Simulation summary

Ba2SrPd4Sn3 in P-4m2, neutral Ba vacancy, 30 atoms per supercell / PBEsol / density of states within about 0.4 eV of the Fermi energy: 0.570 states/eV per atom
VWN2 in P3m1, neutral W vacancy (site 3 of 3), 48-atom cell / HSE06 / density of states within about 0.4 eV of the Fermi energy: 0.269 states/eV per atom
Ta4WSe10, Ta-site Bi (site 4 of 4) in a sheet, 1 out of 8 / HISS / density of states within about 0.4 eV of the Fermi energy: 0.238 states/eV per atom
Y8GeSe3S3 in R-3m, neutral C interstitial, 30-atom cell / r2SCAN / density of states within about 0.4 eV of the Fermi energy: 0.369 states/eV per atom
Pd3Bi2S2 in I213, neutral S-on-Pd antisite, 28-atom cell / PBEsol / density of states within about 0.4 eV of the Fermi energy: 0.322 states/eV per atom
1T-niobium disulfide, Nb-site Sb, 1 out of 9 / rVV10 / density of states within about 0.4 eV of the Fermi energy: 0.490 states/eV per atom
La5P4S in C2/m, P-site As (site 1 of 2), 1 out of 12 / HSE06 / density of states within about 0.4 eV of the Fermi energy: 0.190 states/eV per atom
Nb3AlC in Cmcm, neutral Nb vacancy (15-fold site), 30 atoms per supercell / r2SCAN / density of states within about 0.4 eV of the Fermi energy: 0.495 states/eV per atom
V16SiC4 in C2/m, neutral V vacancy (site 2 of 6), 42-atom cell / PBEsol / density of states within about 0.4 eV of the Fermi energy: 0.858 states/eV per atom
Ba5Sn2Bi in I4/mcm, neutral Bi vacancy, 32-atom cell / r2SCAN+SOC / density of states within about 0.4 eV of the Fermi energy: 0.557 states/eV per atom
TiTaNi2Si2 in Amm2 / optB86b-vdW / density of states within about 0.4 eV of the Fermi energy: 0.651 states/eV per atom
MgLuScB6 in P-6m2 / PBEsol / density of states within about 0.4 eV of the Fermi energy: 0.252 states/eV per atom / polycrystalline shear modulus in the Voigt-Reuss-Hill approximation: 172.1 GPa / aggregate Young's modulus Y (VRH): 390.9 GPa / highest Gamma-point phonon wavenumber of the calculated cell: 755.5 cm-1 / mixing energy relative to MgSc2B6 and MgLu2B6 in the P6/mmm structure: 3.525 meV per atom / Poisson's ratio ν_H in the Hill approximation: 0.136
Y4AsSe3 in I4/mmm, P substituting for Se (site 1 of 2), 1 in 12 / PBEsol / density of states within about 0.4 eV of the Fermi energy: 0.392 states/eV per atom
NbSn2PtTe7Se in Pm / LDA / density of states within about 0.4 eV of the Fermi energy: 0.521 states/eV per atom
Mg5Rh6Bi in C2/m / r2SCAN / density of states within about 0.4 eV of the Fermi energy: 0.345 states/eV per atom
Ca4Mg3 in R-3 / PBEsol / density of states within about 0.4 eV of the Fermi energy: 0.902 states/eV per atom
Y2Pt2In3 in C2/m, neutral Pt vacancy, 28 atoms per supercell / HSE06 / density of states within about 0.4 eV of the Fermi energy: 0.513 states/eV per atom
ordered Sn0.3Ge0.7 in Imm2 / r2SCAN+SOC / density of states within about 0.4 eV of the Fermi energy: 0.066 states/eV per atom
Sr3Au2Rh2Ge4 in C2/m / r2SCAN / density of states within about 0.4 eV of the Fermi energy: 0.438 states/eV per atom
Hf3Cu6Ga5 in C2/m / r2SCAN+SOC / density of states within about 0.4 eV of the Fermi energy: 0.372 states/eV per atom
Sr2AuAl7 in P4mm, neutral Au interstitial, 40 atoms per supercell / OFR2 / density of states within about 0.4 eV of the Fermi energy: 0.312 states/eV per atom
La4MgIn3 in R-3m / PBEsol / density of states within about 0.4 eV of the Fermi energy: 0.849 states/eV per atom
Ge2BiGaTe5 in R3m, Ge-site Al (site 1 of 2), doped with 25% aluminum / r2SCAN / density of states within about 0.4 eV of the Fermi energy: 0.286 states/eV per atom
Ta12Sn3Au in Fm-3 / optB88-vdW / density of states within about 0.4 eV of the Fermi energy: 1.068 states/eV per atom